First-principles data

1. orthorhombic Nb6Mo5Co (space group Immm): r2SCAN meta-GGA net magnetic moment μ 0.00 μB per atom
2. cubic Zr3Pd3Sb4 (space group I-43d): r2SCAN meta-GGA minimum Pd–Sb interatomic distance 2.66 angstrom, minimum Zr–Pd interatomic distance 2.88 angstrom
3. tetragonal Mg14AgSn (space group P4/mmm): r2SCAN meta-GGA Fermi-level density of states 0.39 per eV per atom
4. tetragonal K3Cu2Br7 (space group I4/mmm): r2SCAN+rVV10 V/N 27.9 A^3/atom